When CH3CH(CH2)CH3 adsorbed on Al-terminated θ-CuAl2(001) is calculated with rev-vdW-DF2 (remark: this method missed its lab check), the formation energy with CH4(g) and H2(g) as reference states is 1.97 eV.

When O interstitial in amorphous Ga2O3 (site geometry at q = 0: peroxide, O(1)–Ga 1.86, 2.16 Å, O(2)–Ga 1.90, 2.16 Å, E_F = E_C, ½O2 reference) is calculated with r2SCAN (remark: a learned potential made the glass; not checked against measurements, and a related check on crystals missed; one site in one model), the E_form, charge state 0 is 0.68 eV and the E_form, charge state -2 is -1.39 eV.

We ran RPBE//rev-vdW-DF2 on Al(CH3CH(CH2)CH3)(EtCp) adsorbed on Al-terminated RuAl(100) (remark: the same calculation in rev-vdW-DF2 missed its lab check) and found that its energy of formation from Al(s), CH4(g) and H2(g) is 11.54 eV.

When atomic H adsorbed on Si-terminated tetragonal MoSi2(112) precovered with 19.4 Mo per nm² (1.24 nm² cell) is calculated with r²SCAN+rVV10//rev-vdW-DF2 (remark: the same calculation in rev-vdW-DF2 missed its lab check on clean surfaces; an adsorbed state may be short-lived), the ΔE_f (vs. H2(g)) is -0.81 eV and the E_ads − E_ads(clean surface), positive if weaker is -0.19 eV.

When a Ge vacancy close to the interface of a Si0.75Ge0.25 epilayer pseudomorphically strained to Si(001) (7.6 Å into the Si0.75Ge0.25 from interface 1, at a site bonded to 2 Ge + 2 Si, Fermi level at the VBM of Si0.75Ge0.25, against Ge) is calculated with HISS (remark: one site in one model; not checked against measurements), the E_form(q = +2) is 4.16 eV, the E_form(q = +1) is 4.08 eV, the E_form(q = 0) is 4.19 eV and the E_form(q = -1) is 4.80 eV.

We ran DD-PBE0 on substitutional Cl on the O site in amorphous Ga-Zn-O (Ga:Zn = 1:2) (former O site (4 × Zn, originally 1.90, 1.92, 1.95, 2.04 Å), E_F at CB edge, vs. 1/2 Cl2 and 1/2 O2) (remark: a learned potential made the glass; not checked against measurements; one site in one model; includes a lasting rearrangement of the glass) and found that its E_form, charge state +1 is 2.25 eV.

When a near-interface O vacancy in SiO2/4H-SiC(11-20) (1.7 Å into the amorphous SiO2 from interface 2, at a site bonded to 2 Si, Fermi level at the VBM of 4H-SiC, against O2 molecules) is calculated with HISS (remark: one site in one model; the carrier is trapped on other atoms nearby; the defect moves or rebonds away from this site; not checked against measurements), the E_form(q = -2) is 14.04 eV.

We ran r2SCAN on interstitial F in amorphous In-Ga-Zn oxide (In:Ga:Zn = 2:3:1) (at a site where it rests at charge -1 as a fluoride ion, with F bonded to Ga at 2.06 Å, In at 2.16 Å, Ga at 2.27 Å, Fermi level at the conduction band minimum, against ½F2) (remark: a learned potential made the glass; not checked against measurements; one site in one model) and found that its E_form, charge state -1 is -3.47 eV.

We ran RPBE//rev-vdW-DF2 on CH3CHCHC adsorbed on W(110) (remark: the same calculation in rev-vdW-DF2 missed its lab check) and found that its formation energy with CH4(g) and H2(g) as reference states is 3.68 eV.

We ran HSE06 on one N atom replacing one O atom in amorphous In-Ga-Zn oxide (In:Ga:Zn atomic ratio 1:1:2) (for E_F at the conduction band minimum and ½N2 and ½O2 reservoirs, at the oxygen site formerly bound to gallium at 1.84 and 1.88 Å and zinc at 1.97 Å) (remark: a learned potential made the glass; not checked against measurements, and a related check on crystals missed; a single hole may be bound too weakly; one site in one model) and found that its E_form, charge state 0 is 4.31 eV.

When the BN(C(CH3)(NCH3))(CH3) surface species on nickel (111) is calculated with RPBE//rev-vdW-DF2 (remark: the same calculation in rev-vdW-DF2 missed its lab check), the formation energy w.r.t. BH3(g) + NH3(g) + CH4(g) + H2(g) is 3.51 eV.

When the BN(C(CH3)(NCH3))(CH3) surface species on ruthenium (10-11) is calculated with RPBE//rev-vdW-DF2 (remark: the same calculation in rev-vdW-DF2 missed its lab check), the formation energy w.r.t. BH3(g) + NH3(g) + CH4(g) + H2(g) is 2.12 eV.

When a Ge vacancy close to the interface of a Si0.5Ge0.5 epilayer pseudomorphically strained to Si(001) (3.5 Å into the Si0.5Ge0.5 from interface 1, at a site bonded to 2 Ge + 2 Si, Fermi level at the VBM of Si0.5Ge0.5, against Ge) is calculated with r2SCAN (remark: one site in one model; not checked against measurements), the E_form(q = -1) is 3.19 eV and the E_form(q = -2) is 3.39 eV.

We ran HSE06 (relaxed in HSE06) on interstitial F in amorphous InGaZnO4 (cooled at 3 K/ps) (at a site where it rests at charge -1 as a fluoride ion, with F bonded to In at 2.12 Å, In at 2.22 Å, Fermi level at the conduction band minimum, against ½F2) (remark: a learned potential made the glass; not checked against measurements; one site in one model) and found that its E_form, charge state -1 is -3.08 eV.

When interstitial O in amorphous In-Ga-Zn-O with an In:Ga:Zn atomic ratio of 1:3:6 (at a site where it rests at charge 0 as a peroxide ion, with O bonded to Zn at 1.92 Å, Zn at 1.95 Å, Zn at 2.24 Å, and O bonded to Zn at 1.98 Å, Zn at 2.10 Å, Fermi level at the conduction band minimum, against ½O2) is calculated with r2SCAN (remark: a learned potential made the glass; not checked against measurements, and a related check on crystals missed; a single hole may be bound too weakly; one site in one model; includes a lasting rearrangement of the glass), the E_form, charge state -1 is 0.29 eV.

We ran DD-PBE0 on self-trapped holes (a peroxide at charge +2) in amorphous In-Ga-Zn oxide (In:Ga:Zn = 10:1:1) (on atoms within a few Å of an O site at the top of the valence band, originally bonded to In at 2.04 Å, In at 2.06 Å, In at 2.11 Å, Fermi level at the conduction band minimum, against the perfect film) (remark: a learned potential made the glass; not checked against measurements, and a related check on crystals missed; a single hole may be bound too weakly; one site in one model) and found that its E_form, charge state +1 is 1.82 eV.

When substitutional Cl on the O site in amorphous In-Zn-O (In:Zn = 1:1) (mean over sites, Fermi level at the conduction band minimum, against ½Cl2 and ½O2) is calculated with r2SCAN (remark: a learned potential made the glass; not checked against measurements; some sites trap no further electrons), the E_form, charge state +1 is 1.05 eV.

We ran DD-PBE0 on O interstitial in amorphous In2O3 (at a site where it rests at charge 0 as a peroxide ion, with O bonded to In at 2.24 Å, In at 2.37 Å, In at 2.47 Å, and O bonded to In at 2.28 Å, In at 2.29 Å, In at 2.31 Å, Fermi level at the conduction band minimum, against ½O2) (remark: a learned potential made the glass; not checked against measurements, and a related check on crystals missed; one site in one model) and found that its E_form, charge state 0 is 0.60 eV and its E_form, charge state -2 is -0.77 eV.

We ran HSE06 on oxygen vacancy near the a-HfO2/a-In2O3 interface (6.5 Å into a-In2O3 from interface 2, 4 In neighbors, E_F = E_VBM(a-In2O3), O2 molecule reference) (remark: one site in one model; not converged with the cell's size; not checked against measurements) and found that its E_form(q = +1) is 1.43 eV and its E_form(q = 0) is 3.43 eV.

When OCHC(O)O* on Cu(111) is calculated with r²SCAN+rVV10//rev-vdW-DF2 (remark: the same calculation in rev-vdW-DF2 missed its lab check), the ΔE_form with H2O, CH4 and H2 gases as the energy reference is 4.22 eV.

When Nb(CH3NCH2)(N(CH3)2) adsorbate on the Si-terminated (10-12) surface of NbSi2 is calculated with r²SCAN+rVV10//rev-vdW-DF2 (remark: the same calculation in rev-vdW-DF2 missed its lab check), the E_f (vs. Nb(s), CH4(g), NH3(g), H2(g)) is 2.00 eV.

We ran r²SCAN+rVV10//rev-vdW-DF2 on an AlBrI3 adsorbate on γ-phase TiAl(110) with Al termination (remark: the same calculation in rev-vdW-DF2 missed its lab check; the slab's lower magnetic state isn't used) and found that its E_f (vs. Al(s), HBr(g), HI(g), H2(g)) is -6.11 eV.

We ran r²SCAN+rVV10//rev-vdW-DF2 on CH2CN* on Mo(110) (remark: the same calculation in rev-vdW-DF2 missed its lab check) and found that its ΔE_form with CH4, NH3 and H2 gases as the energy reference is 1.34 eV.

We ran optB88-vdW//rev-vdW-DF2 on CoCl adsorbed on Al/Co-terminated CoAl(110) (remark: the same calculation in rev-vdW-DF2 missed its lab check; the program warned about an electronic state) and found that its energy of formation from Co(s), HCl(g) and H2(g) is -0.66 eV.